Simulation summary

transition-state theory on rev-vdW-DF2//r2SCAN+rVV10 gives the reaction [C5H7O2]* + HfCpCl3 → Cl* + [C5H7O2]Hf(C5H5)Cl2* (HfCpCl3 = trichloro(cyclopentadienyl)hafnium) at a full inhibitor layer of acetylacetone (enol) (bound by Hacac + OH* → C5H7O2* + H2O; 3.3 per nm²) on amorphous HfO2 with 6.7 OH per nm² (1.19 nm² cell, gas at 10 Pa) (remark: not checked against measurements; from a constrained structure, not a true saddle; one patch of a glass that a learned potential made; the true top may be higher; with estimated vibrations) a Arrhenius activation energy of the reaction from the adsorbed state (250 °C) of 1.43 eV, a log10 of the rate constant of the reaction from the adsorbed state in s⁻¹ (250 °C) of -1.8 and a log10 of the forward rate per site in s⁻¹, ignoring the reverse reaction (250 °C) of -11.7. transition-state theory on optB88-vdW//r2SCAN+rVV10 predicts that the reaction O-H* + Hf(MeCp)2Me2 → O-Hf(MeCp)2Me* + CH4 (Hf(MeCp)2Me2 = dimethylbis(methylcyclopentadienyl)hafnium) on TiN(111) + 1 ML O (next-layer N sites) + 1/3 ML H (on O) (1.62 nm² cell, gas at 10 Pa) (remark: r2SCAN+rVV10 missed its lab check on sticking probabilities; a higher saddle may lie on the way) has a Arrhenius activation energy of the reaction from the adsorbed state (250 °C) of 0.60 eV, a log10 of the rate constant of the reaction from the adsorbed state in s⁻¹ (250 °C) of 6.3 and a log10 of the reaction probability per collision (250 °C) of -1.2.